Computed values

Crystal & Symmetry & Functional & Lattice constant a [Å] & Density [g/cm³] & Mean distance to the nearest neighbour [Å] \\
\hline
NaTlGeF$_{6}$ & F-43m, #216 & PBEsol & 8.278 & 4.848 & 2.000 \\